Crystal; Space group; System; Theory; Remark; Fermi contact hyperfine constant of ⁷⁵As [MHz]; ⁷⁵As anisotropic hyperfine constant b (A∥ = a + 2b) [MHz]
α-quartz silicon(IV) oxide; P3₂21; nearest-neighbor As_{Si}–Mg_{Si} pair, charge 0, spin 1/2, about C1 symmetry, nucleus: As with 4 O at 1.62 to 1.70 Å, part of the defect, 4.19 Å from the atom with the most spin; r2SCAN on HSE06 geometries; "HSE06, which gave the structure, may spread the hole too far; the isotropic part lacks core polarization; in a test radical the isotropic part was over 25% off the all-electron value"; -2.59; 0.11
diamond cubic Si; Fd-3m; As on Si's site next to Zn on Si's site, charge 0, spin 1/2, about Cs symmetry, nucleus: As with 3 Si at 2.39 Å and 1 Zn at 2.45 Å, part of the defect, 3.93 Å from the atom with the most spin; PBEsol on HSE06 geometries; "the isotropic part lacks core polarization; in a test radical the isotropic part was over 25% off the all-electron value"; -11.5; 2.49
zinc-blende gallium monoarsenide; -; point defect Asᵢ, charge 0, spin 1/2, about Cs symmetry, nucleus: As with 4 Ga at 2.44 to 2.48 Å, 3.24 Å from the atom with the most spin, mean of 2 alike; r2SCAN on HSE06 geometries; "the isotropic part lacks core polarization; in a test radical the isotropic part was over 25% off the all-electron value"; 136; 11.2
wurtzite gallium mononitride; P6₃mc; nearest-neighbor As_{N}–Va_{Ga} pair, charge -2, spin 1/2, about Cs symmetry, nucleus: As with 3 Ga at 2.36 to 2.37 Å, part of the defect and with the most spin; r2SCAN on HSE06 geometries; "the isotropic part lacks core polarization; in a test radical the isotropic part was over 25% off the all-electron value"; 1810; 97.6